- Be2Zn3CdSe4Te2 in P1, triclinic: HSE heat of formation -0.73 eV atom⁻¹
- TaNbWCu3 in Pm: SG4 heat of formation 0.19 eV atom⁻¹
- Rb2K2Na4SeS3 in I4mm, tetragonal: HSE (remark: doubtful: it includes the strain energy of another functional's geometry) energy of mixing ΔE_mix (reference states: RbKNa2Se2 and RbKNa2S2, both in space group P4mm) 3.816 meV per atom
- Cu2GeS2Te in Imm2, orthorhombic, uniaxially strained by +1% along [010]: r²SCAN lattice parameter a 3.937 Å, b-axis lattice constant 11.58 Å, lattice parameter c 5.516 Å, D_calc 5.169 g/cc, average nearest-neighbor distance 2.328 Å, shortest Te–X distance (X in the first shell) 2.614 Å